Simulation summary

compound & symmetry & system & experiment & theory & remark & mean electron mass [electron masses] \\
\hline
WSe₂ & P6̄m2, hexagonal & - & - & r2SCAN+rVV10 & - & 0.53 \\
ScTlS₂O₈ & P3̄m1, trigonal & - & - & MS0 & doubtful & 1.15 \\
Si₄H₈N₂S₂ & C2/c, monoclinic & ε_biax = -2% in the (100) plane & - & rVV10 & - & 1.29 \\
Ti₄PdPtNi₂Si₄ & Pm, monoclinic & fixed Hf₄PdPtNi₂Si₄ cell & - & r2SCAN & - & 1.39 \\
Al₅GaN₅As & P1, triclinic & ε_biax = +2.4% in the (001) plane & - & HSE06 & - & 0.25 \\
CaSeF & C2/m, monoclinic & - & - & HSE06 & - & 0.72 \\
C8H12 & C2/c & - & - & HISS & doubtful & 1.61 \\
SnSO₃ & P2₁/m, monoclinic & fixed PbSO₃ cell & - & LDA & doubtful & 0.73 \\
Ag₂Se & Pn3̄m, cubic & - & Ag2Se (P212121): electron mass = 0.32 m_e & HSE06 & - & 0.27 \\
Pt₂ZrTeSe₅ & Cm, monoclinic & - & - & r2SCAN & doubtful & 0.47 \\
Cu₄CdHgBr₈ & Amm2, orthorhombic & - & - & r2SCAN+D3(BJ) & - & 0.27 \\
Rb₃SiH₇ & P4/mbm, tetragonal & - & - & r2SCAN & - & 0.68 \\
Y2GaAlN4 & C2/m & +0.5% uniaxial strain along [010] & - & r2SCAN & doubtful & 0.39 \\
KYbO₂ & R3̄m, rhombohedral & fixed RbYbO₂ cell & - & PBEsol & - & 0.41 \\
MgAl2S4 & R-3m & - & - & HSEsol & - & 0.44 \\
vacancy-ordered double perovskite Cs2PtCl6 & Fm-3m & -0.8% uniaxial strain along [110] & - & WC & doubtful & 0.85 \\
YVNO & P4/mmm & - & - & TPSS & - & 0.34 \\
cubic BAs & - & - & - & GLLB-SC & - & 0.29 \\
K₇In₅Sb₄O₁₆ & P2, monoclinic & - & - & r2SCAN & doubtful & 1.85 \\
cubic SrTiO₃ & Pm3̄m, cubic & - & electron mass = 1.3 m_e (density-of-states, degenerate n-type, Schottky barrier tunnelling) & HSE06 & - & 0.57 \\
Tl₂GeSe₃ & P1̄, triclinic & ε_biax = +1.5% in the (001) plane & - & r2SCAN & doubtful & 0.63 \\
MgTl₂CdF₆ & P4/mmm, tetragonal & at 3 gigapascals & - & PBEsol & - & 0.45 \\
Ti₃Si₂GeN₈ & Cm, monoclinic & at 10 gigapascals & - & SCAN+rVV10 & - & 0.93 \\
CSe2 & P42/mnm & at 1 GPa & - & LDA & doubtful & 0.82 \\